Within r2SCAN+SOC, tetragonal HgTe₂Zn (P4̄m2, tetragonal) (remark: The undoped crystal's own electrons and holes change the coefficient by 10 μV/K or more up to 10¹⁸ per cm³ at 600 K and up to 10¹⁹ at 900 K, and the second set's often at heavier doping and lower temperature too. Those values, of which some even have their sign reversed, hang on the gap, and on giving electrons and holes the same relaxation time. r2SCAN usually makes a gap too narrow. HSE06 gives these bands a gap of 0.67 eV) is found to have an intrinsic conductivity normalised by the relaxation time τ at 300 K of 0.0020 ×10¹⁸ per Ω m s, an intrinsic conductivity normalised by the relaxation time τ at 600 K of 0.11 ×10¹⁸ per Ω m s and an intrinsic conductivity normalised by the relaxation time τ at 900 K of 0.51 ×10¹⁸ per Ω m s. Within r2SCAN+SOC, kiddcreekite Cu₆S₈SnW (remark: The undoped crystal's own electrons and holes change the coefficient by 10 μV/K or more up to 10¹⁸ per cm³ at 600 K and up to 10¹⁹ at 900 K, and the second set's often at heavier doping and lower temperature too. Those values hang on the gap, and on giving electrons and holes the same relaxation time. r2SCAN usually makes a gap too narrow. HSE06 gives these bands a gap of 1.60 eV) is found to have an intrinsic carrier density at 600 K of 3.7e+16 cm⁻³ and an intrinsic carrier density at 900 K of 1.1e+18 cm⁻³. Hole transport in tetragonal Ag₂O₄Sr (I4₁/a, tetragonal) was studied in r2SCAN+SOC (remark: The undoped crystal's own electrons and holes change the coefficient by 10 μV/K or more up to 10¹⁹ per cm³ at 900 K, and the second set's often at heavier doping and lower temperature too. Those values hang on the gap, and on giving electrons and holes the same relaxation time. r2SCAN usually makes a gap too narrow. HSE06 gives these bands a gap of 2.47 eV; The holes are so heavy that they may hop rather than move in bands, which the calculation assumes), where its thermopower at 300 K for a doping level of 1e+18 cm⁻³ equals 789 uV/K, its thermopower at 300 K for a doping level of 1e+19 cm⁻³ equals 591 uV/K, its thermopower at 300 K for a doping level of 1e+20 cm⁻³ equals 392 uV/K and its thermopower at 300 K for a doping level of 1e+21 cm⁻³ equals 194 uV/K. Within DFT-r2SCAN, Sr2InF7 (P21/c) (remark: without LO-TO splitting) is found to have a highest phonon wavenumber at q = 0 (without LO–TO splitting) of 473 cm⁻¹.